First-principles data

Pt6CuIn in P4/mmm, neutral Pt-on-In antisite, 32-atom cell
functional: r²SCAN
average outward movement of the atoms coordinating the defect site: -0.021 Å
greatest distance moved by any host atom: 0.024 Å